Compound, Space group, Functional, Result, experiment
Tl4SnTe3, I4/mcm, DFT (PBE), crystal density 8.20 g/cm³; formation energy with respect to competing phases 6 meV atom⁻¹; cohesive energy per atom 2.60 eV per atom; total DOS at the Fermi energy 0.00 per eV per atom, "density = 8.6 g/cm³ (tetragonal, directly measured)"
ReMoCl7, P21/c, r2SCAN+U+rVV10, crystal density 4.09 g/cm³; formation energy with respect to competing phases 32 meV atom⁻¹, -
thallium monofluoride-I, -, optB86b-vdW, crystal density 8.30 g/cm³, "TlF (orthorhombic, Pbcm): density = 8.36 g/cm³"
Hg2As3I, C2/c, r2SCAN+rVV10, crystal density 7.80 g/cm³; formation energy with respect to competing phases -20 meV atom⁻¹; cohesive energy per atom 2.15 eV per atom, -
MnCN2 (manganese(II) carbodiimide), Fdd2, r2SCAN meta-GGA, crystal density 2.79 g/cm³; formation energy with respect to competing phases 82 meV atom⁻¹; cohesive energy per atom 5.33 eV per atom, -
Be2Li10O7, C2, DFT (PBE), crystal density 1.98 g/cm³; cohesive energy per atom 4.37 eV per atom, -
Li2MoO4 (lithium orthomolybdate), Fd-3m, r2SCAN meta-GGA, crystal density 3.88 g/cm³; formation energy with respect to competing phases 15 meV atom⁻¹; cohesive energy per atom 5.19 eV per atom, Li2MoO4 (R-3): density = 3.03 g/cm³ (single crystal)
CdPt2Sr, Cmcm, DFT (PBE), crystal density 10.95 g/cm³; formation energy with respect to competing phases 168 meV atom⁻¹; cohesive energy per atom 3.87 eV per atom; total DOS at the Fermi energy 0.55 per eV per atom, -
Sr2MnO4F2·H2O, P-421m, r2SCAN+U, crystal density 3.80 g/cm³; formation energy with respect to competing phases 76 meV atom⁻¹, -
GaPtLuLi, F-43m, r2SCAN meta-GGA, crystal density 11.02 g/cm³; formation energy with respect to competing phases 57 meV atom⁻¹; cohesive energy per atom 4.46 eV per atom; total DOS at the Fermi energy 0.63 per eV per atom, -
ThSrAs2, R-3m, r2SCAN+rVV10, crystal density 6.65 g/cm³; formation energy with respect to competing phases -88 meV atom⁻¹; cohesive energy per atom 5.22 eV per atom, -
HgCuK4O4, Imma, r2SCAN+rVV10, crystal density 3.51 g/cm³; cohesive energy per atom 3.11 eV per atom; total DOS at the Fermi energy 0.149 per eV per atom, -